According to r2SCAN, hexagonal Ca2Ge3Zn [P63/mmc] has a cell volume per atom of 22.2 A^3/atom.